* Pd$_{3}$Rh(100) [I4/mmm, No. 139], 7.7 Å slab: HSE06 hybrid DFT DOS within ~0.2 eV of E$_{F}$ 0.494 states/eV per atom, near-E$_{F}$ spin polarization -63.97 %, largest atomic spin magnetic moment 1.640 Bohr magnetons
* Pt$_{5}$Ru$_{3}$ [P4/mmm, No. 123]: vdW-DF2 DOS within ~0.2 eV of E$_{F}$ 1.340 states/eV per atom
* chromium diboride(11$\bar{2}$0) [R$\bar{3}$m, No. 166], 7.2 Å slab: r2SCAN meta-GGA DOS within ~0.2 eV of E$_{F}$ 0.324 states/eV per atom, near-E$_{F}$ spin polarization 31.78 %, largest atomic spin magnetic moment 1.835 Bohr magnetons
* Al$_{8}$Ir$_{2}$W(001) [Immm, No. 71], 5.5 Å slab: r2SCAN+SOC DOS within ~0.2 eV of E$_{F}$ 0.524 states/eV per atom
* FeMnB$_{3}$(001) [Cmcm, No. 63], 5.9 Å slab: HSE06 hybrid DFT DOS within ~0.2 eV of E$_{F}$ 0.220 states/eV per atom, near-E$_{F}$ spin polarization -5.64 %, largest atomic spin magnetic moment 3.420 Bohr magnetons
* AgSc$_{3}$Mg$_{4}$ [P4/mmm, No. 123]: SOGGA DOS within ~0.2 eV of E$_{F}$ 0.936 states/eV per atom
* In$_{3}$Ag$_{2}$RhLa$_{3}$(10$\bar{1}$0) [P$\bar{6}$2m, No. 189], 13.0 Å slab: r2SCAN meta-GGA DOS within ~0.2 eV of E$_{F}$ 0.818 states/eV per atom
* CrIr3 [Pmmn], (001) surface, 9.3 Å film: vdW-DF-C09 DOS within ~0.2 eV of E$_{F}$ 1.379 states/eV per atom
* Sc5Co [C2/m], (110) surface, 12.4 Å film: HSEsol DOS within ~0.2 eV of E$_{F}$ 0.837 states/eV per atom
* Bi$_{2}$YLa [R$\bar{3}$m, No. 166]: GGA-PBEsol DOS within ~0.2 eV of E$_{F}$ 0.163 states/eV per atom, average Fermi velocity 6.039 10⁵ m/s, isotropic shear modulus μ (Hill approximation) 29.93 GPa, Young's modulus (Voigt–Reuss–Hill average) 76.22 GPa, second-order elastic constant C$_{11}$ 94.61 GPa, second-order elastic constant C$_{12}$ 29.58 GPa
* Ni3Au2CuSn6 [P-31m], (10-10) surface, 12.2 Å film: r2SCAN+rVV10 DOS within ~0.2 eV of E$_{F}$ 0.527 states/eV per atom
* PdFeSb$_{4}$(010) [P2$_{1}$/c, No. 14], 12.7 Å slab: GGA-PBEsol DOS within ~0.2 eV of E$_{F}$ 0.468 states/eV per atom
* Mo$_{2}$WTa$_{3}$(101) [P4/mmm, No. 123], 9.1 Å slab: vdW-DF DOS within ~0.2 eV of E$_{F}$ 0.849 states/eV per atom
* Au3In5Sb [Imm2]: OFR2 DOS within ~0.2 eV of E$_{F}$ 0.323 states/eV per atom
* Ga$_{3}$RhSc$_{4}$, slab model of the (110) surface, ≈9-Å-thick layer: HSE12s DOS within ~0.2 eV of E$_{F}$ 0.558 states/eV per atom
* Cu$_{2}$Nb(100) [I4/mmm, No. 139], 5.4 Å slab: GGA-PBEsol DOS within ~0.2 eV of E$_{F}$ 1.367 states/eV per atom
* Co3PdNi [Cmcm]: r2SCAN+rVV10 DOS within ~0.2 eV of E$_{F}$ 0.738 states/eV per atom, near-E$_{F}$ spin polarization -62.93 %, largest atomic spin magnetic moment 2.017 Bohr magnetons
* InV$_{2}$(110) [I4/mmm, No. 139], 11.2 Å slab: HSE06 hybrid DFT DOS within ~0.2 eV of E$_{F}$ 0.533 states/eV per atom
* RhMg$_{2}$(110) [I4/mmm, No. 139], 4.5 Å slab: v2-sregTM DOS within ~0.2 eV of E$_{F}$ 0.696 states/eV per atom
* americium trichloride(0001) [P6$_{3}$/m, No. 176], 6.2 Å slab: LDA+U (remark: doubtful) DOS within ~0.2 eV of E$_{F}$ 0.469 states/eV per atom, near-E$_{F}$ spin polarization 99.89 %
* CuPtBa$_{2}$(11$\bar{2}$0) [R3m, No. 160], 4.4 Å slab: GGA-PBEsol DOS within ~0.2 eV of E$_{F}$ 0.903 states/eV per atom
* Cu$_{4}$Pt$_{2}$La$_{3}$(001) [C2/m, No. 12], 8.0 Å slab: GGA-PBEsol DOS within ~0.2 eV of E$_{F}$ 0.680 states/eV per atom
* Ir$_{8}$Mo(100) [I4/mmm, No. 139], 16.3 Å slab: HSE06 hybrid DFT DOS within ~0.2 eV of E$_{F}$ 0.611 states/eV per atom
* Ta2Nb5 [R-3m], (10-11) surface, 7.9 Å film: HSE06 hybrid DFT DOS within ~0.2 eV of E$_{F}$ 0.911 states/eV per atom